{"formula": "SrIrO3", "sg": "No. 15", "xc": "r²SCAN", "field gradient Vzz (Ir) [×10²¹ V/m²]": 7.19, "field gradient's asymmetry (Ir)": 0.19}